{"compound": "Ca₅Mg₄Al", "space_group": "P4/mmm, no. 123", "system": "neutral Vac_Ca defect (site 1 of 3), 40-atom cell", "method": "DFT (PBEsol)", "density of electronic states g(E) within roughly 0.4 eV on either side of the Fermi level [states/eV per atom]": 0.767}
{"compound": "YPt₂Cu", "space_group": "P4/mmm, no. 123", "method": "HSE06 hybrid DFT", "density of electronic states g(E) within roughly 0.4 eV on either side of the Fermi level [states/eV per atom]": 0.132}
{"compound": "Co₂HfSi₂", "space_group": "I4/mmm, no. 139", "system": "Nb_Si defect, 1 in 10", "method": "SG4", "density of electronic states g(E) within roughly 0.4 eV on either side of the Fermi level [states/eV per atom]": 0.620}
{"compound": "SnGe₂Si₅", "space_group": "P3m1, no. 156", "method": "HSE06 hybrid DFT", "density of electronic states g(E) within roughly 0.4 eV on either side of the Fermi level [states/eV per atom]": 0.069}
{"compound": "Y₃Pd₁₂Bi", "space_group": "P4/mmm, no. 123", "method": "r2SCAN meta-GGA", "density of electronic states g(E) within roughly 0.4 eV on either side of the Fermi level [states/eV per atom]": 0.368}
{"compound": "Zr₆C₅O", "space_group": "C2/m, no. 12", "system": "neutral Vac_Zr defect (site 1 of 2), 36-atom cell", "method": "DFT (PBEsol)", "density of electronic states g(E) within roughly 0.4 eV on either side of the Fermi level [states/eV per atom]": 0.227}
{"compound": "SrIn₈", "space_group": "I4/mmm, no. 139", "system": "neutral Vac_In defect (next to 11 In and 1 Sr), 27-atom cell", "method": "r2SCAN meta-GGA", "density of electronic states g(E) within roughly 0.4 eV on either side of the Fermi level [states/eV per atom]": 0.441}
{"compound": "La3Au8Al3", "space_group": "P-1", "system": "neutral Au vacancy (site 4 of 4), 28-atom cell", "method": "HSE06 hybrid DFT", "density of electronic states g(E) within roughly 0.4 eV on either side of the Fermi level [states/eV per atom]": 0.445}